Nb5Ge3 (#69), Ir dopant on a Ge site (10-fold site), 1 of 12 replaced / r2SCAN / density of states within about 0.4 eV of the Fermi energy 0.433 states/eV per atom
ScTi3As2 (#107) / OFR2 / density of states within about 0.4 eV of the Fermi energy 0.833 states/eV per atom
TaMo2S3Se3 (#8) / vdW-DF3-opt2 / density of states within about 0.4 eV of the Fermi energy 0.375 states/eV per atom
Zr2Co2Zn (#12) / r2SCAN / density of states within about 0.4 eV of the Fermi energy 0.848 states/eV per atom
TaSn3SSe7 (#156) / LDA / density of states within about 0.4 eV of the Fermi energy 0.212 states/eV per atom
Ba2Ti5O9 (P4/mmm), Sr substituting for Ba, 1 in 4 / WC / density of states within about 0.4 eV of the Fermi energy 0.339 states/eV per atom
LaY14Zr (P4/mmm) / HSE06 / density of states within about 0.4 eV of the Fermi energy 1.351 states/eV per atom
La2ZrPd9 (#123), neutral missing Pd atom (site 4 of 4), cell size N_atoms = 24 / OFR2 / density of states within about 0.4 eV of the Fermi energy 0.231 states/eV per atom